Computed values

We ran r2SCAN meta-GGA on SrCaBiI (R3m) and found that its density is 4.970 g/cm³, its average nearest-neighbor distance is 3.288 Å, its lattice parameter a is 4.806 Å, its lattice parameter c is 23.23 Å and its Bi-site bond length averaged over the 6 nearest neighbours is 3.222 Å.
We ran r2SCAN meta-GGA on V2HfC3 (P-3m1) and found that its density is 8.703 g/cm³, its average nearest-neighbor distance is 2.136 Å, its lattice parameter a is 3.068 Å, its lattice parameter c is 7.408 Å and its V-site bond length averaged over the 6 nearest neighbours is 2.119 Å.
When TlGeI3 (R-3) is calculated with DFT (PBEsol), the density is 5.528 g/cm³, the average nearest-neighbor distance is 3.038 Å, the lattice parameter a is 7.662 Å, the lattice parameter c is 23.32 Å and the Ge-site bond length averaged over the 6 nearest neighbours is 2.982 Å.
When HgZnCd2SSe3 (Cm) is calculated with HSE06 hybrid DFT, the density is 5.922 g/cm³, the average nearest-neighbor distance is 2.516 Å, the lattice parameter a is 13.96 Å, the cell parameter along the b axis is 4.220 Å, the lattice parameter c is 7.340 Å and the lattice angle β of the conventional cell is 99.84 deg.